| Crystal | Space group | System | Functional | Surface energy γ [J/m2] |
|---|---|---|---|---|
| tetragonal La₁₆RhSi₁₁ | P-4, tetragonal | (112) slab | r2SCAN | 0.96 |